At the DFT-LDA level, a nanosheet of SnWS4 [Pmmn] (2 layers) shows a density of electronic states g(E) within roughly 0.2 eV on either side of the Fermi level of 0.321 states/eV per atom.
According to DFT (PBEsol), Fe2TbSi2 [I4/mmm] (remark: not the ground state) has a density of electronic states g(E) within roughly 0.4 eV on either side of the Fermi level of 1.799 states/eV per atom, a spin polarization ratio near the Fermi energy of -56.70 % and a maximum site-projected spin moment of 5.968 μB.
According to hybrid DFT (HSE06), a neutral Ta vacancy in Ta2NbWRu2 [Cmmm] (24-atom cell, from the pure elements) (remark: doubtful: it includes the strain energy of another functional's geometry) has a formation enthalpy of 2.91 eV.
According to optB88-vdW, an aluminum atom occupying a silicon lattice site in RuTiSi [Pnma] (1 in 8) (remark: doubtful: it includes the strain energy of another functional's geometry) has a substitutional energy of 0.80 eV.
At the DFT (r2SCAN) level, CuGePSe [R3m] shows a density of electronic states g(E) within roughly 0.4 eV on either side of the Fermi level of 0.171 states/eV per atom.
At the optB86b-vdW level, a sheet of TiMoSe4 [C2/m] (1 layer) shows a density of electronic states g(E) within roughly 0.2 eV on either side of the Fermi level of 0.613 states/eV per atom.
At the DSH level, silicon(IV) oxide [P1] shows a calculated largest spacing between adjacent energy levels near the Fermi level of 11.20 eV and a calculated HOMO-LUMO energy gap ΔEHL of 11.20 eV. In the lab, SiO2 (phase not stated) shows a band gap of 9.0 eV (indirect).
At the hybrid DFT (HSE06) level, a neutral palladium vacancy (site 2 of 5) in AgPd12Mg3 [P4/mmm] (32-atom cell, from the pure elements) (remark: doubtful: it includes the strain energy of another functional's geometry) shows a formation enthalpy of 1.09 eV.
At the DFT (r2SCAN) level, W substituting for Ti in anti-CdI2-type Ti2O [P-3m1] (1 in 18) shows a density of electronic states g(E) within roughly 0.4 eV on either side of the Fermi level of 0.447 states/eV per atom.
At the DFT (r2SCAN) level, a neutral Ga-on-Ge antisite in LaIr2GaGe [P4/nmm] (30-atom cell) shows an average outward displacement of the defect's nearest neighbors of 0.023 angstrom and a maximum displacement of a host atom from its unrelaxed position of 0.070 angstrom.
At the hybrid DFT (HSE06) level, the (100) facet of NpNaCO5 [Pmn2_1] (4.9 Å film) shows an electron affinity χ of 2.02 eV.
According to HISS, the (11-20) facet of HfSc3C2S2 [P3m1] (5.1 Å film) (remark: doubtful) has a density of electronic states g(E) within roughly 0.2 eV on either side of the Fermi level of 0.303 states/eV per atom.
At the rev-vdW-DF2 level, Ni4RhTa [F-43m] shows a density of electronic states g(E) within roughly 0.4 eV on either side of the Fermi level of 1.169 states/eV per atom.
According to DFT (r2SCAN), InMnCsCl6 [P312] has a magnetic moment per atom of 0.56 μ_B/atom.
At the DFT (r2SCAN) level, Nb6IrAu [Pm-3] shows a volume per atom of 17.4 Å³/atom.
According to DFT (r2SCAN), the (11-20) surface of Zn4SSe2Te [R3m] (6.0 Å film) has a calculated energy band gap of 2.36 eV.
At the PET-OMat-S (machine-learned potential) level, ZrMn3In6 [Pm] shows a volume per atom of 20.4 Å³/atom.
At the DFT (PBEsol) level, LaNiGe [P4/nmm] shows a ΔEf of -0.72 eV atom⁻¹.
According to DFT (PBEsol), the (110) facet of Ni3Co [P4/mmm] (6.9 Å film) has a specific surface energy of 2.73 J/m².
According to MACE-MPA-0 (machine-learned potential), Te substituting for Sn in chalcopyrite CdSnAs2 [I-42d] (1 in 8) has a substitutional energy of 1.36 eV.
At the DFT (PBEsol) level, an antimony atom occupying a tellurium lattice site in TlKTe2 [I4/mcm] (1 in 16) shows a substitutional energy of 1.36 eV.
At the SevenNet-0 (machine-learned potential) level, Sn4RhIr2 [P1] shows an E_mix (ref. Rh3Sn4 and Ir3Sn4, both C2/m) of -3.341 meV/atom.
According to HSE12, the (11-20) facet of In2PtIrMg4 [P-6m2] (11.5 Å film) has a workfunction of 4.25 eV.
According to DFT (PBEsol), a (001)-cut slab of Pd2Te (about 12 Å thick, with Pt for the outermost Pd) has a workfunction of 4.98 eV.